Calculated properties

compound  symmetry  case  method  remark  result
interstitial H near the interface of GeO2 on Ge(001)  -  2.5 Å into the Ge from interface 2, bonded to 1 O at charge +1, bonded to 1 Ge at charge -1  r²SCAN  one site in one model; shallow levels aren't counted; includes a wider rearrangement of the stack; its depth differs with its charge  stable charge with the Fermi level at the VBM of Ge 1 e; stable charge with the Fermi level at the CBM of Ge -1 e
P21/c HfO2 with N substituting on 3.12% of anion sites, charge-balanced by O vacancies at 1.56% site concentration  -  in-plane lattice fixed to that of the (001)-oriented polar phase under -2% biaxial strain, own lowest-energy orientation, Hf32O61N2 supercell  r²SCAN  not checked against measurements  shortest edge of the pseudocubic cell 4.931 Å; middle edge of the pseudocubic cell 5.138 Å; longest edge of the pseudocubic cell 5.372 Å
α-cristobalite SiO2(101) with 2.4 -OSi(CH3)3 nm⁻² and 2.4 OH nm⁻²  -  etch step (*O)Si(CH3)3 + HF(g) + HF(g) → (*O)SiF(CH3)2 + CH4(g) + HF(g) (HF replacing CH3, with a second HF as the proton's relay), cell area 1.63 nm²  r²SCAN+rVV10  -  zero-point correction to the activation barrier (from the adsorbed state) -0.02 eV; zero-point correction to the transition-state energy (relative to the separated reactants) 0.13 eV; zero-point correction to the co-adsorption energy of both molecules before reaction 0.15 eV; zero-point correction to the reaction energy (from the separated reactants to the separated products) 0.03 eV
Si–O cleavage reaction SiF3–OAl(OH)2(H2O) + F⁻ in water (aluminum silicate cluster model)  -  plus 3 explicit H2O, etchant conc. 1 M, proceeding associatively  PBE0-D3(BJ)/SMD//B3LYP-D4  this method missed its lab check; includes the metal's uptake of water; the metal may hold too few waters; forms with a further bridge, which can be much lower, were left out  Gibbs energy of the reactant complex relative to the separated reactants (25 °C) -21.8 kJ/mol; Gibbs energy of the first transition state relative to the separated reactants (Si-F forms, 25 °C) -2.8 kJ/mol; Gibbs energy of the first intermediate relative to the separated reactants (adduct, 25 °C) -28.8 kJ/mol; Gibbs energy of the second transition state relative to the separated reactants (H transfer, 25 °C) -18.0 kJ/mol; Gibbs energy of the second intermediate relative to the separated reactants (adduct, 25 °C) -20.7 kJ/mol; Gibbs energy of the third transition state relative to the separated reactants (Si-O forms, 25 °C) -3.8 kJ/mol
reaction 6 [AlH(CH3)2]2(g) + 1/2 [ScBr3]2(g) → Al3Sc(s) + 6 Al(CH3)3(g) + 3 Al(CH3)2Br(g) + 6 H2(g)  -  -  optB88-vdW//rev-vdW-DF2  this method missed its lab check, putting depositions too far uphill  electronic reaction energy 4.48 eV; reaction free energy with each gas at 1 bar (200 °C) -1.70 eV; reaction free energy with each gas at 1 bar (300 °C) -2.88 eV; reaction free energy with each gas at 1 bar (400 °C) -4.06 eV
amorphous InGaZnO_x (In/Ga/Zn molar ratio 2/1/3)  -  O atom (bonded to 1 In and 3 Zn; 3.71 Å from the defect) at interstitial H (charge -1; as H on metal; nearest metals Zn at 1.9 Å, In at 1.9 Å, Zn at 2.1 Å, Zn at 2.2 Å and In at 3.4 Å)  HSE06 on r²SCAN geometries  such values missed their lab check; a learned potential made the glass; usually not the lowest form at this charge; includes a lasting rearrangement of the glass; the sign means little, as η is near 1  quadrupole coupling C_Q of ¹⁷O -1.75 MHz
cubic Sc2O3  -  Ar interstitial defect, best-case growth conditions for incorporation, μ_Ar = 0 eV with the elemental standard state as zero  r²SCAN with HSE06 band edges  a lower state may be missing; the guest may have taken a host atom's site; not checked against measurements  formation energy with Fermi level at valence band top (charge +2) 3.13 eV
CaF2  Fm-3m, #225  O incorporated on the F sublattice, total magnetic moment 1 μB for q = 0 and 0 μB for q = -1  HSE06  -  transition level above valence band (0/-1) 4.20 eV; transition level below conduction band (0/-1) 5.24 eV